| crystal | space group | system | functional | remark | result |
|---|---|---|---|---|---|
| amorphous InGaZnO4 with 6.9 OH per nm² | - | surface O atom (bonded to Ga and In, and to Sn of the adsorbate; 0.3 Å below the adsorbate-free surface's top heavy atom) beside the adsorbed product of the step O-Sn(NMe2)3* + H2O → O-Sn(NMe2)2(OH)* + HNMe2 (earlier: Sn(NMe2)4 binds at O-H and loses NMe2 as HNMe2), coverage 0.86 per nm² | PBEsol ΔSCF on r2SCAN+rVV10 geometries | its lab check passed, but had no case like this; one small patch, and a learned potential made the glass; the surface is metastable, as it has a lower form; the product may have lower forms | EB(O 1s) (adsorbate-free surface E_vac = 0, calibrated to one experimental line) 535.03 eV; O 1s core-level shift with respect to the substrate line 0.39 eV |
| NiAl3 | Pnma | cementite-type structure, axes c < a < b, in shear on (010) along [100], other stresses relaxed | PBEsol | the same calculation in r2SCAN missed its lab check | ideal shear strength τ_max (first peak of true stress vs. strain) 10.8 GPa |
| non-crystalline In-Zn oxide of metal composition In:Zn = 1:1 | - | O atom (bonded to 2 In and 2 Zn; 3.13 Å from the defect) at an O vacancy (charge 0; the missing O was bonded to 4 In; nearest metals In at 1.4 Å, In at 2.0 Å, In at 2.4 Å, In at 2.5 Å and Zn at 3.3 Å) | LAK on r2SCAN geometries | such values missed their lab check; a learned potential made the glass | NQCC C_Q for ¹⁷O 2.40 MHz |
| the aqueous cleavage of the Ge-Ge bond of Ge(GeH3)2(OH)-GeH3 (a cluster model of germanium) by F⁻ with NH4⁺ | - | 3 further explicit waters, etchant at 1 mol/L, its parts already together, direct path with no adduct | ωB97M-V/SMD//B3LYP-D4 | this method missed its lab check; no saddle was found, so a constrained structure stands in for it | TS1 Gibbs energy minus the sum of the isolated reactant Gibbs energies (Ge-F formation, Ge-Ge scission, T = 25 °C) 112.6 kJ/mol |
| diamond (C) | - | Sn–Al defect pair (SnC–AlC), q = 0, S = 1/2, approximate Cs symmetry | r2SCAN on HSE06 geometries | - | total aluminum spin population 0.02 electrons; total carbon spin population 0.96 electrons; total tin spin population 0.02 electrons |
| amorphous 3:1:1 indium-gallium-zinc oxide | - | O atom (neighbours Zn at 1.96 Å (which has 3 O), Ga at 1.97 Å (5 O), In at 2.26 Å (6 O), In at 2.28 Å (5 O)), quenched structure 8, no defects, broadening of 1 eV, energy axis shifted so the ZnO peak matches experiment | r2SCAN with a full core hole | not checked against measurements; a learned potential made the glass | σ_peak (O K-edge absorption, 1st of 2 peaks) 1.17 Mb; O K-edge absorption cross section at the 2nd of 2 peaks 0.75 Mb |
| amorphous Al2O3 bearing F, in a rearranged configuration | - | recoil ejection of F from the surface, outermost F coordinated to 1 Al of the surface, kicked straight out along the normal, lateral cell area 1.11 nm², 0 K | r²SCAN | not checked against measurements; a learned potential made the glass | single-point removal energy of neutral F with no geometry optimization 7.04 eV |
| product complex of the gas-phase abstraction TaH3Cp2 + Br → TaH2Cp2 + HBr | - | in the doublet electronic state | ωB97X-D3(BJ) | - | relative entropy at 298 K and 1 bar (vs. separated reactants) -102.6 J/(mol K); Hirshfeld charge of the first reactant fragment 0.20 e; integrated spin density on the atoms of reactant 1 0.98 |
| gas-phase dissociation ScH(NEtMe)2⁺ (rearranged) → ScH(NEtMe) + NEtMe⁺ (rearranged) | - | - | ωB97M-V//ωB97X-D3(BJ) | not checked against measurements | 0 K dissociation energy 1.83 eV |
| amorphous In-Ga-Zn oxide (In:Ga:Zn = 3:2:1) | - | O atom (bonded to 1 In, 1 Ga and 2 Zn at 1.90 to 2.11 Å), defect-free, quenched sample 6 | r²SCAN | such values missed their lab check; a learned potential made the glass | NQCC C_Q for ¹⁷O 2.62 MHz; electric field gradient asymmetry parameter 0.53 |
| Si-I | - | Ni–Zn defect pair (Ni_i–Zn_Si), charge 0, spin 1, about C3v symmetry, nucleus: Ni with 1 Zn at 2.30 Å and 6 Si at 2.48 to 2.59 Å, part of the defect and with the most spin | HSE06 | transition-metal guests' couplings missed their lab check; the ground state is unsure; the orbital term is left out, and may be large | ⁶¹Ni anisotropic hyperfine coupling (A∥ − A_iso)/2 -9.86 MHz |
| step from cyclo[C(CH(CH3)2)CHCHC(CH3)(O)CHCH]* and O* (initial state) to cyclo[C(C(CH3)2)CHCHC(CH3)(O)CHCH]* and OH* (final state) on the Ru(10-11) facet | - | - | optB88-vdW//rev-vdW-DF2 | the same calculation in rev-vdW-DF2 missed its lab check; a lower path, on which other bonds change too, may exist; only an estimate, as no saddle converged | activation barrier with respect to the separately adsorbed reactants 1.54 eV |